Compound	Symmetry	Theory	Remark	Result
La2CuAu3Pb4	P-4m2	GGA-PBEsol	doubtful	density of states within about 0.2 eV of the Fermi energy 0.362 states/eV per atom
NaCl-type indium monotelluride	-	DFT-LDA	-	density of states within about 0.2 eV of the Fermi energy 0.441 states/eV per atom; mean Fermi velocity ⟨vF⟩ 10.51 10⁵ m/s